First-principles data

Formula & Functional & Remark & Result \\
\hline
amorphous boron silicon oxynitride (Si/(B+Si) = 0.5, N/(N+O) = 0.3) & r²SCAN+rVV10 & a learned potential made the glass & dens. 2.178 g/cc; Young modulus 76.3 GPa; average coordination number of the cations 3.49; average nearest-neighbor bond length 1.554 Å; ΔE$_f$ -2.14 eV atom⁻¹ \\
amorphous Ag10Se50Te40 & r²SCAN with HSE06's shift & a learned potential made the glass & RI at 1550 nm 4.272 \\
amorphous Ta60Nb23La17 oxide & r²SCAN+rVV10 & a learned potential made the glass & dens. 6.579 g/cc; Young modulus 80.9 GPa; average coordination number of the cations 5.89; average nearest-neighbor bond length 2.076 Å; ΔE$_f$ -3.11 eV atom⁻¹ \\
amorphous Hf$_{0.59}$Ti$_{0.24}$Ta$_{0.17}$O$_{2.08}$ & r²SCAN+rVV10 & a learned potential made the glass & dens. 7.995 g/cc; Young modulus 137 GPa; average coordination number of the cations 6.28; average nearest-neighbor bond length 2.054 Å; ΔE$_f$ -3.49 eV atom⁻¹ \\
amorphous Fe74P21Co5 & r2SCAN & a learned potential made the glass & dens. 7.177 g/cc; mean coordination number (MCN) 12.4; average nearest-neighbor bond length 2.563 Å; ΔE$_f$ -0.123 eV atom⁻¹ \\
amorphous As$_{0.13}$Sb$_{0.2}$Se$_{0.56}$S$_{0.11}$ & r²SCAN+rVV10 & a learned potential made the glass & dens. 4.674 g/cc; Young modulus 17.9 GPa; average nearest-neighbor bond length 2.522 Å; ΔE$_f$ -0.0815 eV atom⁻¹ \\
amorphous C50H31Si13N6 at 2.228 g/cm³ & r²SCAN with HSE06's shift & a learned potential made the glass; this method failed a lab check: refractive index & RI at 633 nm 2.471 \\
amorphous Hf$_{0.54}$Ti$_{0.22}$Ta$_{0.13}$Zr$_{0.11}$O$_{2.06}$ & r²SCAN with HSE06's shift & a learned potential made the glass & calculated E$_{Tauc}$ 4.36 eV; RI at 633 nm 2.190 \\
amorphous Si$_{0.64}$B$_{0.24}$Al$_{0.07}$Na$_{0.05}$O$_{1.77}$ & r2SCAN & a learned potential made the glass & static dielectric constant 3.93 \\
amorphous Si$_{0.85}$B$_{0.15}$O$_{1.93}$ & r²SCAN with HSE06's shift & a learned potential made the glass & calculated E$_{Tauc}$ 8.48 eV; RI at 633 nm 1.447 \\
amorphous Sb25Ge10Se55S10 & r2SCAN & a learned potential made the glass & static dielectric constant 18.4 \\
amorphous Zn$_{0.5}$Ge$_{0.29}$W$_{0.16}$Si$_{0.05}$O$_{1.66}$ & r²SCAN+rVV10 & a learned potential made the glass & dens. 5.173 g/cc; Young modulus 60.9 GPa; average coordination number of the cations 4.40; average nearest-neighbor bond length 1.878 Å; ΔE$_f$ -1.88 eV atom⁻¹ \\
amorphous Ga$_{0.2}$Ge$_{0.1}$Sb$_{0.32}$Te$_{0.38}$ & r²SCAN with HSE06's shift & a learned potential made the glass & RI at 1550 nm 4.704 \\
amorphous Hf43La29Al28 oxynitride with 44% N & r2SCAN & a learned potential made the glass & static dielectric constant 20.0 \\
amorphous Ge29S71 & a learned potential & - & dens. 2.361 g/cc; number density of atoms 32.44 atoms/nm³; average CN 2.587 \\
amorphous Ta44Si36La20 oxide & HSE06 & a learned potential made the glass & calculated gap with tail states 5.07 eV \\
amorphous B$_{0.43}$Si$_{0.32}$Na$_{0.25}$O$_{1.41}$ & r2SCAN & a learned potential made the glass & static dielectric constant 4.82 \\
amorphous Ge$_{0.15}$As$_{0.05}$Sb$_{0.3}$Se$_{0.5}$ & r2SCAN & a learned potential made the glass & static dielectric constant 19.0 \\
amorphous Si$_{0.5}$Y$_{0.28}$Al$_{0.22}$O$_{1.75}$ & r2SCAN & a learned potential made the glass & static dielectric constant 8.54 \\
amorphous Ga$_{0.26}$Ge$_{0.12}$Se$_{0.62}$ & r2SCAN & a learned potential made the glass & static dielectric constant 10.4 \\
amorphous Ag5Se70Te25 & r²SCAN with HSE06's shift & a learned potential made the glass; this method failed a lab check: Tauc gap, between like materials & calculated E$_{Tauc}$ 0.698 eV \\
amorphous Si$_{0.52}$Al$_{0.48}$O$_{1.76}$ & r2SCAN & a learned potential made the glass & static dielectric constant 5.67 \\
amorphous Zn38In32Ge30 oxide & r²SCAN with HSE06's shift & a learned potential made the glass & RI at 633 nm 1.979 \\
amorphous Ga$_{0.13}$Ge$_{0.25}$Se$_{0.62}$ & r²SCAN with HSE06's shift & a learned potential made the glass & RI at 1550 nm 2.606 \\